First-principles data

CrTa4NbC6 (space group P2/m) by r2SCAN+rVV10 -> magnetic moment 0.19 μB/atom
Fe$_4$Co$_3$Pt (space group I4/mmm) by BEEF-vdW -> magnetic moment 2.05 μB/atom
ZrNi7 (space group P-6m2) by SCAN+rVV10 -> magnetic moment 0.29 μB/atom
TiVS$_4$ (space group P$\bar{3}$m1), with the lattice vectors of HfVS$_4$ by HSE06+D3(BJ) -> magnetic moment 0.17 μB/atom
WTi$_2$Se$_6$ (space group P$\bar{3}$1m) by HSE06 -> magnetic moment 0.23 μB/atom
Sr2RuAlO6 (space group Fm-3m), +2% biaxial strain in the (001) plane by LDA (remark: not the ground state) -> magnetic moment 0.16 μB/atom
Fe$_4$CoGa$_5$ (space group P4/mmm), (001) in-plane biaxial strain of +1% by BEEF-vdW -> magnetic moment 0.24 μB/atom
Cr3Hf2Ta3C8 (space group P2/m), +4.5% uniaxial strain along [001], other dimensions held by r2SCAN -> magnetic moment 0.44 μB/atom
Mn$_3$Co$_2$Ni$_7$ (space group Pmmm), ε_[100] = -2.25%, uniaxial by LAK -> magnetic moment 1.58 μB/atom
Mn2CuCd (space group F-43m), on the lattice of Mn2CuIn by MVS -> magnetic moment 0.02 μB/atom
Co2Ga2Se5 (space group P-3m1), at 1.5 GPa by rVV10 -> magnetic moment 0.22 μB/atom
Rh3Ni7 (space group C2/m), +2% biaxial strain in the (100) plane by mBEEF -> magnetic moment 0.86 μB/atom
Fe$_2$Pd$_2$Ni$_3$ (space group C2/m), (001)-plane biaxial strain: +1.6%, cell clamped out of plane by r2SCAN -> magnetic moment 1.28 μB/atom
CoRu$_2$Sb (space group Fm$\bar{3}$m), (111) in-plane biaxial strain of +1% by v2-sregTM -> magnetic moment 0.51 μB/atom
RbCuCoTe2 (space group I-4m2), on the lattice of RbCuMnTe2 by MS-PBEl -> magnetic moment 0.56 μB/atom
MnGeSe$_4$ (space group P2/m), ferromagnetic (001) sheets with alternating magnetization by v2-sregTM -> magnetic moment 0.00 μB/atom